Na₂InRhSe₄ (space group P2/m)
functional: PET-OMat-S (machine-learned potential)
energy of mixing from NaRhSe2 and NaInSe2 in the R-3m structure: 16.34 meV/atom